Simulation summary

compound, space group, functional, remark, calculated energy band gap [eV]
Cs2NdGdS4, P-3m1, HSE, 4f levels left out, 3.06
Bi2Co2Zr5, Cmce, r²SCAN, -, 0.00
C16H20Br4CdN6O8, P-1, HSE, -, 4.83
Cs4CuO2RbSe, P4/mmm, HSE, -, 2.07
F7Li2Mg2Rb, I4/mmm, HSE, -, 9.72
CrHS2, Pnma, HSE, -, 1.83
Nb2Ru, P-3m1, r²SCAN, -, 0.00
Cl6HgRuTl, C2, r2SCAN+rVV10, -, 0.32